Simulation summary

BEEF-vdW run on Heusler VNi₂Ga finished: calculated band gap Eg = 0.0 eV
SevenNet-l3i5 (machine-learned potential) run on VFePt₂ (space group Pmmn, no. 59) finished: volume = 14 Å³ per atom
optPBE-vdW run on Au₅CuSn₆(11-20) (space group P-31m, no. 162), slab thickness = 3.7 Å finished: DOS near EF (about ±0.2 eV) = 0.508 states/eV per atom
SevenNet-0 (machine-learned potential) run on Sc₆Ru₄CuAu (space group I4/mmm, no. 139) finished: volume = 17 Å³ per atom
r²SCAN+rVV10 run on Mn₂CoAl (space group F-43m, no. 216), tungsten-on-manganese substitution (next to 4 Co and 4 Mn), substitution level 1/16 finished: net spin magnetic moment per cell = 63 Bohr magnetons, maximum local spin moment = 3.790 Bohr magnetons
AM05 run on TiCoGe (space group P31m, no. 157) finished: DOS near EF (about ±0.4 eV) = 0.801 states/eV per atom, maximum local spin moment = 0.002 Bohr magnetons
r2SCAN run on CaCuIn (space group P31m, no. 157), neutral copper on the indium site, 27-atom simulation cell, with respect to the elemental phases finished: defect formation enthalpy ΔHf = 1.2 eV
r²SCAN+SOC run on Sn₇GeSi₆ (space group R3m, no. 160), lead-on-tin substitution (site 6 of 7), substitution level 1/21 finished: DOS near EF (about ±0.4 eV) = 0.149 states/eV per atom
MACE-MPA-0 (machine-learned potential) run on ZnWN2 (space group P63mc) finished: E_form = -0.2 eV per atom
PBEsol run on alpha-Cr finished: DOS near EF (about ±0.4 eV) = 0.784 states/eV per atom
HSE06 run on Ba₂RhNi(11-20) (space group R3m, no. 160), slab thickness = 4.2 Å finished: DOS near EF (about ±0.2 eV) = 0.499 states/eV per atom, spin polarization P close to the Fermi level = -1.50 %, maximum local spin moment = 1.044 Bohr magnetons
r²SCAN+D3(BJ) run on Ag₂ZnSiS₄ (space group Pc, no. 7), mercury-on-zinc substitution, substitution level 1/4 finished: calculated largest spacing between adjacent energy levels near the Fermi level = 1.932 eV, calculated occupied-unoccupied gap = 1.932 eV [lab value: undoped Ag2ZnSiS4 (monoclinic, Pc): band gap 3.28 eV (direct)]
HSE06 run on MoRhCo₂ (space group P3m1, no. 156) finished: total magnetic moment per atom = 1.0 μB/atom
r2SCAN run on V₅Pt₄Ni(101) (space group P4/mmm, no. 123), slab thickness = 5.3 Å finished: DOS near EF (about ±0.2 eV) = 0.980 states/eV per atom
r2SCAN run on SrGa₅ (space group P6/mmm, no. 191) finished: E_form = -0.3 eV per atom
r2SCAN run on Ti₅Ru₆Al (space group Immm, no. 71), neutral missing ruthenium atom (next to 1 Al and 7 Ti), 24-atom supercell finished: mean outward displacement of first-shell atoms from the defect site = -0.049 Å, maximum host-atom displacement = 0.059 Å
MACE-MPA-0 (machine-learned potential) run on VSn₃S₈ (space group R-3m, no. 166), neutral interstitial copper atom, 24-atom simulation cell, with respect to the elemental phases finished: defect formation enthalpy ΔHf = -0.9 eV
r2SCAN run on Mg₃Se₂S (space group Pm, no. 6) finished: calculated band gap Eg = 3.5 eV
r2SCAN run on Ba2CuPoO6 (space group Fm-3m) finished: length of lattice vector a = 8.260 Å
MACE-MPA-0 (machine-learned potential) run on YFe₄As₂ (space group P4₂/mnm, no. 136) finished: Hill-averaged shear modulus GH = 50.34 GPa, aggregate Young's modulus Y (VRH) = 131.2 GPa, elastic tensor component C11 = 158.3 GPa, elastic tensor component C12 = 104.7 GPa, elastic tensor component C13 = 82.09 GPa, elastic tensor component C33 = 148.8 GPa
r2SCAN run on Ca₂MgCu₂ (space group P-3m1, no. 164), neutral missing copper atom, 30-atom supercell finished: mean outward displacement of first-shell atoms from the defect site = 0.058 Å, maximum host-atom displacement = 0.404 Å
MACE-MPA-0 (machine-learned potential) run on Ti₂Ni₂Sn (space group P4₂/mnm, no. 136) (remark: without LO-TO splitting) finished: maximum zone-center phonon frequency (no LO-TO splitting) = 249 1/cm
LDA run on ZrPt₅Zn₄(110) (space group P4/mmm, no. 123), slab thickness = 8.2 Å finished: calculated band gap Eg = 0.0 eV
PBEsol run on BeZnTe₂ (space group Pmc2₁, no. 26) finished: E_form = -0.4 eV per atom
r2SCAN run on Al₅P₄Sb(100) (space group I-4, no. 82), slab thickness = 4.4 Å finished: ionization potential = 5.3 eV
HISS run on Ba₂CdAsBi(110) (space group Cmc2₁, no. 36), slab thickness = 18.3 Å finished: ionization potential = 2.9 eV
r²SCAN+D3(BJ)-ATM+SOC run on HfTiAg₂ (space group P4mm, no. 99), molybdenum-on-hafnium substitution, substitution level 1/8 finished: DOS near EF (about ±0.4 eV) = 0.577 states/eV per atom
r²SCAN+rVV10 run on Ta₄FeP (space group P4/mcc, no. 124), neutral missing iron atom, 24-atom supercell finished: DOS near EF (about ±0.4 eV) = 0.766 states/eV per atom
PET-OMat-S (machine-learned potential) run on NbWSi2C4 (space group P3m1) finished: volume = 12 Å³ per atom
B1WC run on Mg₆Zn₂SeS₅Te₂ (space group Fmm2, no. 42) (remark: doubtful: it includes the strain energy of another functional's geometry) finished: alloy formation enthalpy from the Pmm2 parent compounds Mg₃ZnSe₃Te and Mg₃ZnS₃Te = 4.849 meV per atom
PET-OMat-S (machine-learned potential) run on Ni₂AuZn (space group P4/mmm, no. 123), neutral missing nickel atom, 32-atom simulation cell, with respect to the elemental phases finished: defect formation enthalpy ΔHf = 0.5 eV
r2SCAN run on Ta₂VMn₂Co (space group Cmcm, no. 63) finished: DOS near EF (about ±0.4 eV) = 1.195 states/eV per atom, alloy formation enthalpy from the P63/mmc parent compounds Ta₂VMn₃ and Ta₂VCo₃ = 83.72 meV per atom